1. V10Ge3Si3 [Fmm2], (100) surface plane: r²SCAN (remark: on (100), with the saddle 0.46 eV below the gas) r2SCAN activation energy for H2 dissociation from the gas phase 0 eV
2. Sc4SnN3 [P63/mmc], (10-10) surface plane: r²SCAN (remark: on (10−10), next to Sc and Sn) r2SCAN activation energy for H2 dissociation from the gas phase 0.19 eV, r²SCAN barrier height ΔE‡ for dissociating adsorbed H2 0.36 eV, transition-state (TS) energy for H2 splitting at the r2SCAN level 0.19 eV
3. MgHg4Te5 [I-4m2], (001) surface plane: r²SCAN (remark: on the second side of (001), next to Hg and Te) r2SCAN activation energy for H2 dissociation from the gas phase 1.528 eV, r2SCAN dissociative adsorption energy of H2 (adjacent fragments) 1.17 eV, transition-state (TS) energy for H2 splitting at the r2SCAN level 1.53 eV
4. YFeH4 [Cmcm], (100) surface: r²SCAN (remark: on (100), next to Fe) r2SCAN activation energy for H2 dissociation from the gas phase 0.166 eV, r²SCAN barrier height ΔE‡ for dissociating adsorbed H2 0.62 eV, transition-state (TS) energy for H2 splitting at the r2SCAN level 0.17 eV
5. Ag2HgGeTe2Se2 [C2], (001) surface plane: r²SCAN (remark: on (001), next to Hg and Te) r2SCAN activation energy for H2 dissociation from the gas phase 0.534 eV, transition-state (TS) energy for H2 splitting at the r2SCAN level 0.53 eV
6. MgCdGe [P-62m], (11-21) surface: r²SCAN (remark: on the MgGe side of (11−21), next to Cd, Ge and Mg) r2SCAN activation energy for H2 dissociation from the gas phase 0.645 eV, r²SCAN barrier height ΔE‡ for dissociating adsorbed H2 0.71 eV, transition-state (TS) energy for H2 splitting at the r2SCAN level 0.65 eV, r2SCAN dissociative adsorption energy of H2 (adjacent fragments) -0.09 eV
7. Zn2VO4 [P4122], (001) surface plane: r²SCAN (remark: on (001), next to O and Zn) r2SCAN activation energy for H2 dissociation from the gas phase 0.362 eV, r²SCAN barrier height ΔE‡ for dissociating adsorbed H2 0.49 eV, transition-state (TS) energy for H2 splitting at the r2SCAN level 0.36 eV
8. Dy2Pd2Ge3 [Cmcm], (100) surface: r²SCAN (remark: on (100), with the saddle 0.04 eV below the gas) r2SCAN activation energy for H2 dissociation from the gas phase 0 eV